Calculated properties

* AlGa2As3 [Imm2], (0 1 0) surface, 18.1 Å film: PBE VBM depth below vacuum 5.1 eV
* antimony selenide, isolated sheet: PBE VBM depth below vacuum 5.2 eV
* BAlN2, (11-20) film, about 9 Å thick (on the ordered crystal's own axes): r2SCAN+rVV10 VBM depth below vacuum 5.3 eV
* Cd4PbSe5 [Imm2], (1 0 0) surface, 6.6 Å film: optB88-vdW VBM depth below vacuum 5.3 eV